Simulation summary

ScB3N4 (Amm2) (Imm2 order) was studied in r²SCAN (remark: doubtful: a label or description may not fit the structure that was computed), where its energy relative to the P-43m ordering equals -236.8 meV per atom.